Calculations on antiperovskite Cr₃GaN (+2% biaxial strain in the (001) plane, other dimensions held) with PBEsol yield a mean distance to the nearest neighbour of 2.066 Å, a shortest distance from N to its first shell of neighbours of 1.889 Å and a longest distance from N to its first shell of neighbours of 1.927 Å. With PBEsol, we obtain for δ-TiCu [P4/mmm] (+3.6% uniaxial strain along [100], other dimensions held) a mean distance to the nearest neighbour of 2.688 Å, a shortest distance from Ti to its first shell of neighbours of 2.688 Å and a longest distance from Ti to its first shell of neighbours of 2.785 Å. With PBE, we obtain for a freestanding sheet of Ga₂SeS (+1% uniaxial strain along a shortest lattice vector) a mean distance to the nearest neighbour of 2.436 Å, a height between the outermost atoms of 4.737 Å, a shortest distance from Se to its first shell of neighbours of 2.476 Å, a longest distance from Se to its first shell of neighbours of 2.482 Å and a transverse strain in the plane of -0.241 %. Calculations on Au [Fm-3m] (+1.6% uniaxial strain along [001], other dimensions held) with PBEsol yield a mean distance to the nearest neighbour of 2.886 Å, a shortest distance from Au to its first shell of neighbours of 2.886 Å and a longest distance from Au to its first shell of neighbours of 2.909 Å. With PBE, we obtain for hexagonal Li₉Ge₄ [#194] (+3.38% shear strain between [1-100] and [11-20]) a mean distance to the nearest neighbour of 2.601 Å, a shortest distance from Ge to its first shell of neighbours of 2.418 Å and a longest distance from Ge to its first shell of neighbours of 3.222 Å. With PBEsol, we obtain for ringwoodite (Mg₂SiO₄) (-3% biaxial strain in the (001) plane, other dimensions held) a mean distance to the nearest neighbour of 1.757 Å, a shortest distance from Mg to its first shell of neighbours of 2.004 Å and a longest distance from Mg to its first shell of neighbours of 2.050 Å. With PBEsol, we obtain for monoclinic RbSrFe₄As₄ [#12] (on the lattice of KSrFe4As4) a mean distance to the nearest neighbour of 2.476 Å and a mean distance from the Rb site to its 20 nearest neighbours of 3.526 Å. Calculations on MnNiSb [F-43m] (on the lattice of MnPtSb) with PBE yield a mean distance to the nearest neighbour of 2.697 Å and a mean distance from the Ni site to its 8 nearest neighbours of 2.697 Å. Calculations on Zr5CN4 [C2/m] (+1.6% biaxial strain in the (100) plane, other dimensions held) with r²SCAN yield a mean distance to the nearest neighbour of 2.298 Å, a shortest distance from Zr to its first shell of neighbours of 2.282 Å and a longest distance from Zr to its first shell of neighbours of 2.378 Å. With r²SCAN, we obtain for monoclinic InAl₃AsBi₃ [#8] (on the lattice of InAl3AsSb3) a mean distance to the nearest neighbour of 2.587 Å and a mean distance from the Bi site to its 4 nearest neighbours of 2.727 Å. Calculations on TiNiSi [F-43m] (+1.6% uniaxial strain along [111], other dimensions held) with PBE yield a mean distance to the nearest neighbour of 2.420 Å, a shortest distance from Si to its first shell of neighbours of 2.419 Å and a longest distance from Si to its first shell of neighbours of 2.449 Å. With PBEsol, we obtain for Li2AuCl3 [P-3m1] (on the lattice of In2AuCl3) a mean distance to the nearest neighbour of 2.950 Å and a mean distance from the Li site to its 6 nearest neighbours of 3.009 Å. With PBEsol, we obtain for a sheet of HfSnS4 a mean distance to the nearest neighbour of 2.540 Å, a height between the outermost atoms of 2.924 Å, a lattice constant a of 3.614 Å, a lattice constant b of 6.342 Å and a mean distance from the S site to its 3 nearest neighbours of 2.559 Å. With PBE, we obtain for rhombohedral Bi₂RuFeO₆ [#146] (+1.6% biaxial strain in the (0001) plane, other dimensions held) a mean distance to the nearest neighbour of 2.095 Å, a shortest distance from Fe to its first shell of neighbours of 1.996 Å and a longest distance from Fe to its first shell of neighbours of 2.247 Å. With PBEsol, we obtain for La2PtGeO6 [R-3] (on the lattice of La2PtSiO6) a mean distance to the nearest neighbour of 2.012 Å and a mean distance from the Ge site to its 6 nearest neighbours of 1.894 Å. With PBE, we obtain for tetragonal CaCdSn₂ [#123] (+2.4% biaxial strain in the (001) plane, other dimensions held) a mean distance to the nearest neighbour of 3.353 Å, a shortest distance from Ca to its first shell of neighbours of 3.353 Å and a longest distance from Ca to its first shell of neighbours of 3.468 Å. With PBEsol, we obtain for cubic AuSiAs [#216] (on the lattice of NiSiAs) a mean distance to the nearest neighbour of 2.438 Å and a mean distance from the Au site to its 8 nearest neighbours of 2.438 Å. With PBEsol, we obtain for trigonal LaIn₂N₃ [#164] (on the lattice of LaSc2N3) a mean distance to the nearest neighbour of 2.340 Å and a mean distance from the In site to its 6 nearest neighbours of 2.320 Å. Calculations on Sc2GeSiO7 [Cm] (on the lattice of Y2GeSiO7) with PBEsol yield a mean distance to the nearest neighbour of 1.798 Å and a mean distance from the Sc site to its 6 nearest neighbours of 2.223 Å. With PBEsol, we obtain for triclinic NaMnO₂ [#2] (-3.6% biaxial strain in the (001) plane, other dimensions held) a mean distance to the nearest neighbour of 1.979 Å, a shortest distance from Na to its first shell of neighbours of 2.272 Å and a longest distance from Na to its first shell of neighbours of 2.364 Å. Calculations on Ti3C2Si [P63/mmc] (+1% uniaxial strain along [1-100], other dimensions held) with r²SCAN yield a mean distance to the nearest neighbour of 2.212 Å, a shortest distance from C to its first shell of neighbours of 2.094 Å and a longest distance from C to its first shell of neighbours of 2.203 Å. With r²SCAN+D3(BJ), we obtain for monoclinic Mo₂SeTe₃ [#11] (+2.25% shear strain between [001] and [010]) a mean distance to the nearest neighbour of 2.666 Å, a shortest distance from Mo to its first shell of neighbours of 2.509 Å and a longest distance from Mo to its first shell of neighbours of 2.868 Å. Calculations on hexagonal GaP [#186] (on the lattice of GaAs) with PBEsol yield a mean distance to the nearest neighbour of 2.446 Å and a mean distance from the P site to its 4 nearest neighbours of 2.451 Å. Calculations on tetragonal TaNbRu₆ [#123] (+1.5% uniaxial strain along [100], other dimensions held) with r²SCAN yield a mean distance to the nearest neighbour of 2.738 Å, a shortest distance from Ru to its first shell of neighbours of 2.737 Å and a longest distance from Ru to its first shell of neighbours of 2.766 Å. With r²SCAN, we obtain for orthorhombic W₃Mo₂Si₁₀ [#69] (+2.4% shear strain between [100] and [001]) a mean distance to the nearest neighbour of 2.586 Å, a shortest distance from Si to its first shell of neighbours of 2.573 Å and a longest distance from Si to its first shell of neighbours of 2.633 Å. With PBE, we obtain for a freestanding sheet of Sn₄S₅Te₂Se (-0.5% biaxial strain in its plane) a mean distance to the nearest neighbour of 2.664 Å, a height between the outermost atoms of 3.592 Å, a shortest distance from S to its first shell of neighbours of 2.584 Å and a longest distance from S to its first shell of neighbours of 2.641 Å. Calculations on cubic MgAl₂ [#227] (+1.5% biaxial strain in the (001) plane, other dimensions held) with PBEsol yield a mean distance to the nearest neighbour of 2.869 Å, a shortest distance from Mg to its first shell of neighbours of 3.172 Å and a longest distance from Mg to its first shell of neighbours of 3.337 Å. Calculations on tetragonal PbSn₄S₅ [#139] (+2% uniaxial strain along [001], other dimensions held) with PBEsol yield a mean distance to the nearest neighbour of 2.863 Å, a shortest distance from S to its first shell of neighbours of 2.850 Å and a longest distance from S to its first shell of neighbours of 3.029 Å. Calculations on zinc-blende InAs [F-43m] (+2.25% shear strain between [001] and [110]) with PBEsol yield a mean distance to the nearest neighbour of 2.630 Å, a shortest distance from In to its first shell of neighbours of 2.630 Å and a longest distance from In to its first shell of neighbours of 2.647 Å. With PBEsol, we obtain for Mg7La [P4/mmm] (+2% biaxial strain in the (001) plane, other dimensions held) a mean distance to the nearest neighbour of 3.178 Å, a shortest distance from La to its first shell of neighbours of 3.321 Å and a longest distance from La to its first shell of neighbours of 3.584 Å. With PBEsol, we obtain for cubic Mg₂Sn [#225] (on the lattice of Mg2Ge) a mean distance to the nearest neighbour of 2.757 Å and a mean distance from the Sn site to its 8 nearest neighbours of 2.757 Å. Calculations on monoclinic Y₃InAlN₅ [#8] (on the lattice of Sc3InAlN5) with r²SCAN yield a mean distance to the nearest neighbour of 2.113 Å and a mean distance from the Y site to its 6 nearest neighbours of 2.271 Å.